Calculated properties

We ran r2SCAN+rVV10//rev-vdW-DF2 on bromine transfer from SiH₃Br* to the Sc/Si-terminated ScSi(010) surface (c < a < b axis convention) to give SiH₃* and Br* (remark: not checked against measurements) and found that its reaction energy with each species adsorbed separately is -1.32 eV.
We ran HSE06 on Ga on Mg's site next to a vacancy of O in MgO (Fm-3m) (in its lowest form at each charge) (remark: not checked against measurements) and found that its relaxation volume in charge state 0 is 7.1 Å^3.
We ran r²SCAN on an O atom (bonded to 3 In and 1 Ga; 3.90 Å from the defect) at an O vacancy with one H 2.4 Å away (charge -1; as H on metal; the missing O was bonded to 1 In and 2 Zn; the metals nearest to the vacant site are Zn at 1.5 Å, Zn at 1.6 Å, In at 2.4 Å, Zn at 2.8 Å and Zn at 2.9 Å) in amorphous phase of In-Ga-Zn-O with 5:1:6 cation stoichiometry (remark: not checked against measurements; a learned potential made the glass; it may ionize in a larger cell; metals trap two of the electrons, and in HSE06 such forms are almost never as stable as charge +1; without the cell's charged background, about 0.2 eV higher per unit of positive charge; with the core hole its sign may differ) and found that its initial-state O 1s binding energy relative to the average for oxygen in the defect-free film is 0.11 eV and its O 1s binding energy shift without final-state effects, relative to the same atom in the absence of the defect is -0.07 eV.
When an In atom (neighbours O at 2.04, 2.13, 2.22, 2.43 and 2.60 Å; H at 1.79 Å; nearest metal Ga at 3.14 Å; 1.79 Å from the defect) at interstitial H (charge -1; as H on metal; nearest metals In at 1.8 Å, Ga at 1.9 Å, Ga at 2.3 Å, In at 2.6 Å and Ga at 3.7 Å) in amorphous phase of In-Ga-Zn-O with 3:2:1 cation stoichiometry is calculated with HSE06 on r2SCAN geometries (remark: such values missed their lab check, which had only other elements; a learned potential made the glass; usually not the lowest form at this charge; includes a lasting rearrangement of the glass), the QCC C_Q for In-115 is -383 MHz and the EFG tensor asymmetry is 0.51.
When the exchange reaction SnCl₂(g) + SiH₂I₂(g) → SnClI(g) + SiH₂ClI(g) is calculated with transition-state theory with Eckart tunneling on ωB97M-V//ωB97X-D3(BJ) (remark: not checked against measurements), the log10 of the per-collision reaction probability at 100 °C in the high-pressure limit is -11.2, the log10 of the per-collision reaction probability at 200 °C in the high-pressure limit is -10.0, the log10 of the per-collision reaction probability at 300 °C in the high-pressure limit is -9.3 and the log10 of the per-collision reaction probability at 400 °C in the high-pressure limit is -8.8.
We ran HSE06 on a lead dopant on an indium site (Pb(In)) in Al₃InP₄ (P4̄3m, No. 215) (atomically ordered alloy, each species in equilibrium with its pure elemental phase) (remark: a lower state may be missing; not checked against measurements) and found that its defect formation energy at mid-gap is 1.44 eV, its favoured charge state with the Fermi energy at the middle of the band gap is 1 e, its defect formation energy at the valence band maximum (q = +1) is 0.24 eV, its defect formation energy at the valence band maximum (q = 0) is 2.05 eV and its defect formation energy at the valence band maximum (q = -1) is 4.27 eV.
When polar orthorhombic HfO₂ (space group Pca2_1) with 3.12% of the cations replaced by Sc and 3.12% by P (stress-free, one SQS (Hf₃₀ScPO₆₄), homogeneous switching, polar layers become spacers and spacers become polar) is calculated with r2SCAN+rVV10 (remark: this method missed its lab check; another path to the same state is lower; real films switch at far lower fields), the theoretical intrinsic coercivity from the steepest slope of the polarization-reversal path, forward is 17.1 MV/cm and the intrinsic Ec from the steepest slope of the path (backward) is 18.8 MV/cm.
When a single Cl atom on freestanding 1L h-BN with one V_N defect (after relaxation the defect differs on its two sides, one called upper) is calculated with HSE06-D3(BJ) on r2SCAN+rVV10 geometries (remark: r2SCAN+rVV10 missed the one such barrier measured; the atom probably desorbs more easily than it passes; assumes that the spin changes freely; partly strain, at r2SCAN+rVV10's lattice constant), the permeation barrier from above, referenced to the landing site is 5.31 eV and the penetration barrier from the lower side, relative to the initially adsorbed state is 5.31 eV.
We ran rev-vdW-DF2 on the reaction CoCp(CO)2* → CoCp(CO)* + CO* on Co/Si-terminated CoSi(100) precovered with 14.1 Si per nm² (simulation cell of 1.56 nm² in the surface plane) (remark: this method missed its lab check on clean surfaces' barriers; the surface itself rearranges; only an estimate, as no saddle converged) and found that its activation energy (Ea) relative to the adsorbed reactant state is 0.15 eV, its transition-state energy referenced to the vapour-phase reactant is -1.11 eV and its change in transition-state energy from the clean surface, with both energies relative to the gas is 0.87 eV.
When tantalum disilicide (TaSi₂) (P6₂22, No. 180) (C40 crystal, stretched in the [0001] direction, cell otherwise free to relax) is calculated with r²SCAN (remark: this method missed its lab check; in r2SCAN an instability sets in before the peak), the ideal tensile strength σ_ideal at the first Cauchy stress maximum is 38.1 GPa and the normalised ideal strength σid/E is 0.086.
We ran DD-PBE0 on HSE06 geometries on a niobium dopant on an aluminum site (Nb(Al)) in α-alumina (R3̄c, No. 167) (q = +1, S = 1/2, approximately C1 symmetry) and found that its net spin magnetization summed over all Al sites is 0.02 electrons, its net spin magnetization summed over all Nb sites is 0.77 electrons and its net spin magnetization summed over all O sites is 0.21 electrons.
When interstitial boron (Bᵢ) in Bi₃SbTe₆ (R3̄m, No. 166) (ordered phase of the alloy, optimal growth conditions for incorporation, B chemical potential 0 eV relative to its elemental reference) is calculated with r2SCAN+rVV10 with HSE06 band edges (remark: a lower state may be missing; not checked against measurements), the defect formation energy at the valence band maximum (q = +3) is 1.10 eV, the defect formation energy at the valence band maximum (q = +2) is 1.46 eV, the defect formation energy at the valence band maximum (q = +1) is 1.79 eV, the defect formation energy at the valence band maximum (q = -1) is 3.67 eV and the defect formation energy at mid-gap is 2.14 eV.
When C on Ge's site next to a vacancy of Ge in diamond-cubic Ge (Fd-3m) (at the measured lattice, charge -1, spin 1/2, about Cs symmetry, nucleus: Ge with 4 Ge at 2.44 to 2.46 Å, 5.8 Å from the atom with the most spin, mean of 2 alike) is calculated with HSE06 (remark: sensitive to the k-mesh), the Voronoi spin population of the atom is 0.016 electrons, the local s-channel spin population (PAW-sphere projection) is 0.001 electrons and the site-projected net spin of p character (PAW sphere) is 0.009 electrons.
When aluminum nitride (AlN) (F4̄3m, No. 216) (tensile loading in the [100] direction, uniaxial stress state) is calculated with r²SCAN (remark: past the first instability in r2SCAN), the true tensile stress at 52.5% strain is 95.8 GPa.
We ran rev-vdW-DF2//r2SCAN+rVV10 on the reaction NH2(g) + H* → NH3(g) (abstraction by a radical) at a surface N atom on H-covered InN(000-1) (H on three top atoms in four, 1.30 nm² cell) (remark: not checked against measurements) and found that its adsorption energy prior to reaction, negative for binding is -0.73 eV, its reaction energy ΔE, separated reactants → separated products is -0.24 eV, its E(adsorbed products) − E(separated reactants), before desorption is -0.66 eV and its energy of desorption of the gaseous product is 0.41 eV.
We ran RPBE//r2SCAN+rVV10 on the reaction P(SiH3)3(g) + Cl* → P(SiH3)2* + SiH3Cl(g) (exchange with a surface group; the two bonds swap partners) at a surface Sn atom next to Ge on Cl-passivated Ge(001)-(2×1) (2.56 nm² slab cell) (remark: not checked against measurements) and found that its adsorption energy prior to reaction, negative for binding is 1.10 eV, its reaction energy ΔE, separated reactants → separated products is 0.31 eV, its E(adsorbed products) − E(separated reactants), before desorption is 1.37 eV and its energy of desorption of the gaseous product is -1.05 eV.
We ran rev-vdW-DF2 on solid Al2(tBu)4(C2H5N2)(NH2) (C2H5N2 has SMILES C=N[N-]C) (molecular crystal in the P21/c structure, primitive cell of 4 formula units) (remark: this method missed its lab check on differences between like compounds; this functional's sublimation energies depend on the pseudopotentials) and found that its electronic sublimation energy (no vibrational corrections) is 129.3 kJ mol⁻¹, its enthalpy of sublimation at 298 K, estimated as the static sublimation energy minus 2RT is 124.4 kJ mol⁻¹, its ΔE (crystal → unrelaxed gas-phase molecules) is 135.6 kJ mol⁻¹ and its molecular relaxation energy (gas-phase minimum minus isolated molecule at its crystal geometry) is -6.3 kJ mol⁻¹.
When 2-atom Mn cluster on H-passivated Si(111) with one H per surface Si atom (energetically lowest form found, including reactive binding to the surface) is calculated with PBEsol (remark: the same calculation in r2SCAN+rVV10 missed its lab check; it reacts with the surface, and a lower structure may well be missing; its magnetic state differs between methods), the Eb = (E_slab + n E_atom − E_cluster/slab)/n is 2.72 eV.
When Ga_Si in ZrSi₂(021) (Si termination, depth 5.6 Å) (in the c < a < b setting) is calculated with RPBE on rescaled rev-vdW-DF2 geometries (remark: the same calculation in rev-vdW-DF2 missed its lab check on pure metals), the substitutional impurity formation energy (μ_Ga set by gaseous GaH₃ minus 3/2 H₂, μ_Si by bulk solid Si) is -0.85 eV.
We ran r2SCAN+rVV10 with HSE06 band edges on Ta on Sb's site in BiSbTe3 (P2/m) (an ordered alloy, with the pure elements as reservoirs) (remark: an unsure finite-size correction; not checked against measurements) and found that its defect formation energy at mid-gap is 0.19 eV and its favoured charge state with the Fermi energy at the middle of the band gap is 2 e.
We ran LDA on a ZrSSe (S-Zr-Se from the bottom) on PtSe₂ bilayer as its top layer slides from the AbC AbC into the AbC BcA stacking (site order bottom to top, uppercase = anion, coherently strained layers) (remark: not checked against measurements) and found that its lattice constant is 3.668 Å, its change in the potential step ΔV = V(vacuum above) − V(vacuum below) is -168.4 mV, its half the magnitude of the change in 2D out-of-plane polarization on switching is 0.745 pC/m, its ΔE_slide out of AbC AbC stacking is 41.48 meV per unit cell, its sliding barrier per area out of AbC AbC stacking is 3.560 meV/Å² and its Eb for sliding from AbC BcA stacking is 5.62 meV per unit cell.
We ran RPBE on a single Ru atom adsorbed at a close-packed step of Au(100) (remark: the same calculation in r2SCAN+rVV10 missed its lab check on barriers; the adatom is metastable, as it's lower once it enters or rearranges the surface) and found that its energy barrier for adatom hops across the upper terrace is 1.050 eV, its step-edge crossing barrier for a downward hop, referenced to the adatom at the upper edge is 1.218 eV, its Ehrlich–Schwoebel barrier for hopping (step-descent saddle energy minus terrace saddle energy) is 0.173 eV, its downhill exchange barrier at the step, from the upper edge is 0.080 eV and its step-edge (Ehrlich–Schwoebel) barrier for interlayer exchange, descent saddle minus terrace saddle is -0.965 eV.
We ran ωB97X-D3(BJ) on the reactant complex of the gas-phase silylation Cu(dmap)2 + SiHCl3 → Cu(SiCl3)(dmap) + Hdmap (doublet; Hdmap: 1-dimethylamino-2-propanol, dmap: 1-dimethylamino-2-propoxide) and found that its interatomic distance R(Cu-O) for the bond cleaved during the reaction is 1.90 Å, its Cu-O Mayer bond order (bond broken by the reaction) is 1.07, its interatomic distance R(H-Si) for the bond cleaved during the reaction is 1.45 Å, its H-Si Mayer bond order (bond broken by the reaction) is 0.94, its d(Cu–Si) for the bond formed by the reaction is 3.72 Å and its Cu-Si Mayer bond order (bond formed by the reaction) is 0.00.
When the reaction Ge2H5* + H* → GeH2* + GeH4(g) (elimination from an adsorbed fragment; the group's GeH3 leaves with the other site's H, and its Ge atom bonds to that site) at two bonded surface atoms (Ge-Ge2H5 and Ge-H) on (110)-oriented Si with an otherwise H-saturated surface (periodic cell with a 1.25 nm² cross section) is calculated with transition-state theory on HSE06-D3(BJ)//r2SCAN+rVV10 (remark: not checked against measurements; the saddle may be that of another motion; this method's largest rise lies between other states), the base-10 logarithm of the rate constant in s⁻¹ for crossing the activation barrier at 400 °C is -2.1, the base-10 logarithm of the rate constant in s⁻¹ for crossing the activation barrier at 600 °C is 1.8, the base-10 logarithm of the rate constant in s⁻¹ for crossing the activation barrier at 800 °C is 4.2 and the base-10 logarithm of the rate constant in s⁻¹ for crossing the activation barrier at 1000 °C is 5.8.
We ran HSE06 on r2SCAN+rVV10 geometries on monoclinic ZrO₂ (P21/c) with uncompensated O vacancies on 1.56% of O sites (pseudomorphic to the polar phase's (111) plane biaxially strained by 0%, adopting its own minimum-energy orientation, Zr₃₂O₆₃ cell) (remark: not checked against measurements; the monoclinic phase is strongly distorted) and found that its offset of the highest occupied level from that of the polar Pca2_1 film, aligned at the anions is 0.07 eV and its anion-aligned conduction band edge, with the polar Pca21 film's conduction band edge as zero is 0.10 eV.
We ran PBEsol on P42/nmc Hf₀.₅Zr₀.₅O₂ containing 3.12 cation% Ga, 3.12 cation% Sc and compensating vacancies on 1.56% of O sites (0 GPa, Hf₁₅Zr₁₅GaScO₆₃ quasirandom supercell, single configuration) (remark: the same calculation in r2SCAN+rVV10 missed its lab check; the tetragonal cell is distorted, and is tetragonal only on average) and found that its orientationally averaged static dielectric constant, clamped cell is 40.5, its lowest principal clamped static permittivity ε^S is 21.0, its middle principal static relative permittivity at fixed strain is 42.8 and its largest principal static dielectric constant at fixed strain is 57.6.
When a chlorine dopant on a selenium site complexed with a nitrogen dopant on a selenium site (Cl(Se)–N(Se)) in 2H-tungsten diselenide (2H polytype, at the measured lattice, charge 0, C3v symmetry, local vibrational mode: the highest of 3, 2-fold degenerate) is calculated with HSE06, the mode frequency (harmonic) is 618 cm-1.
We ran r2SCAN+rVV10 on the reaction Ti-O + H2S → Ti-SH + H-O of one molecule with one Ti-O bond in a-TiO₂ (one site chosen for a low-lying transition state, bond length 1.88 Å, 6 O on the attacked Ti, 3 Ti on the leaving O at 94° and 131° to the bond, molecule alongside prior to reaction) (remark: a learned potential made the glass; other bonds change too) and found that its Bader charge on the attacked Ti atom is 2.26 e, its Bader charge q(O) of the leaving atom is -1.17 e, its net Bader charge on the reacting molecule's S is 0.09 e and its net Bader charge on the transferring H is 0.01 e.
When a vanadium dopant on a zirconium site in monoclinic zirconia (total magnetic moment 1 μB for q = 0 and 2 μB for q = -1) is calculated with HISS (remark: the carrier changes its orbital on the way; the host also self-traps holes; from an extrapolated curve; such barriers missed their lab check, and real ones can be far lower), the height of the crossing point above the initial-state minimum in the configuration coordinate diagram, hole capture at q = -1 is 0.77 eV.
When an O vacancy with an extra NH near the interface between amorphous InGaZnO₄ and its amorphous SiO₂ overlayer (structural model 2) (2.3 Å into the a-InGaZnO₄ from interface 1) is calculated with HSE06 (remark: one site in one model; a metastable level; the glass itself may hold the carrier; the passivant doesn't stay bonded at the defect; the defect moves or rebonds away from this site; includes a wider rearrangement of the stack; an unsure charge correction; this method missed its lab check), the thermodynamic transition level ε(+5/+4) relative to the valence band maximum of amorphous InGaZnO₄ is 1.87 eV.
We ran G0W0@ωB97X-D3(BJ)//ωB97X-D3(BJ) on gaseous Ru(CO)4 (name: tetracarbonylruthenium) (remark: not checked against measurements) and found that its binding energy of the occupied level numbered 7 from the HOMO, degenerate sets counted once is 16.2 eV, its binding energy of the occupied level numbered 8 from the HOMO, degenerate sets counted once is 16.6 eV, its binding energy of the occupied level numbered 9 from the HOMO, degenerate sets counted once is 18.8 eV, its binding energy of the occupied level numbered 10 from the HOMO, degenerate sets counted once is 19.4 eV, its binding energy of the occupied level numbered 11 from the HOMO, degenerate sets counted once is 19.6 eV and its binding energy of the occupied level numbered 12 from the HOMO, degenerate sets counted once is 34.6 eV.
We ran B3LYP-D4/C-PCM with no outer waters on aqueous [ScCl2(OH)(H2O)3] (distorted octahedral, singlet) and found that its highest harmonic vibrational frequency is 3836 cm-1.